Computed values

ωB97X-D3(BJ) gives gaseous P(NH2)2⁺ (singlet, cation of: diamidophosphorus) an energy of zero-point vibrations of 1.501 eV, a lowest harmonic vibrational frequency of 375 cm⁻¹ and a highest harmonic vibrational frequency of 3645 cm⁻¹.